[transition-state theory on RPBE] Cu adatom on Co(10-10) (remark: the same calculation in r2SCAN+rVV10 missed its lab check on barriers; the prefactor is assumed, and may be tenfold off): rate per path of exchange with a surface atom (25 °C) = 7.5e-09 s⁻¹, rate per path of exchange with a surface atom (100 °C) = 0.00011 s⁻¹, rate per path of exchange with a surface atom (250 °C) = 5.8 s⁻¹, rate per path of exchange with a surface atom (400 °C) = 2400 s⁻¹
[r2SCAN+rVV10 with PBEsol's Born charges and ε∞] Mg-substituted rutile TiO2 (16-f.u. supercell, 1 Mg_Ti, 1 oxygen vacancy), lowest arrangement found, stress-free, space group Cm, the ideal rutile cell's axes a ≤ b, single domain at 0 K and fixed strain (remark: this method missed its lab check; the cell is polar, so this may be a frozen ferroelectric's response; undoped rutile TiO2 comes out much too soft): permittivity between fields of ±1 MV/cm (along b) = 140, polarization induced by 1 MV/cm (along b, in the stiffer sense) = 11.74 μC/cm², energy density stored at 1 MV/cm (along b, in the stiffer sense) = 5.15 J/cm³, polarization induced by 1 MV/cm (along b, in the softer sense) = 12.96 μC/cm², energy density stored at 1 MV/cm (along b, in the softer sense) = 5.69 J/cm³
[r2SCAN + transition-state theory with r2SCAN vibrations] ScSi (Cmcm), Si vacancy (V_Si) (remark: this method missed its lab check on diffusion in compounds): log10 of the defect's own diffusion coefficient in cm²/s at 300 °C (along c) = -8.3
[HSE] MgO, B substitutional on Mg (B_Mg), in its lowest form at each charge (remark: the supercell may bias an open shell's anisotropy; not checked against measurements): change in formation energy at a hydrostatic volume change of -1.5% (charge 0) = 38 meV, change in formation energy at a hydrostatic volume change of +1.5% (charge 0) = -43 meV, change in formation energy at -2% biaxial strain in the (001) plane in the most favourable orientation (charge 0) = 43 meV, change in formation energy at +2% biaxial strain in the (001) plane in the most favourable orientation (charge 0) = -107 meV, change in formation energy at -1% strain under uniaxial stress along [110] in the most favourable orientation (charge 0) = -18 meV, change in formation energy at +1% strain under uniaxial stress along [110] in the most favourable orientation (charge 0) = -52 meV